When the reaction Al-O + H2 → Al-H + H-O of one molecule with one Al-O bond in glassy Al2O3 (at one 1.83 Å bond picked for a low transition state and for a low product, with the attacked Al bonded to 5 O, and the leaving O to 3 Al at angles of 118° and 148° to the bond, before the molecule comes) is calculated with r2SCAN+rVV10 (remark: a learned potential made the glass), the attacked-Al Bader charge is 2.51 e and the Bader charge on the leaving O atom is -1.66 e.
When the reaction Al-N + H2 → Al-H + H-N of one molecule with one Al-N bond in glassy AlN (at one 1.79 Å bond picked for a low product, with the attacked Al bonded to 4 N, and the leaving N to 3 Al at angles of 107° and 136° to the bond, with the molecule beside it, before it reacts) is calculated with r2SCAN+rVV10 (remark: a learned potential made the glass), the attacked-Al Bader charge is 2.40 e, the Bader charge on the leaving N atom is -2.32 e, the Bader charge on the attacking H atom of the molecule is -0.14 e and the Bader effective charge of the H atom that undergoes transfer is 0.02 e.